DFT results

Task: estimate the PBEsol on rescaled r²SCAN geometries result for Ar migration by the interstitial mechanism in Ti5Si3 (P63/mcm) (remark: not checked against measurements).
Answer: migration barrier for diffusion in three dimensions (without zero-point energy) 5.82 eV and migration barrier for diffusion in three dimensions (with zero-point energy from r2SCAN) 5.82 eV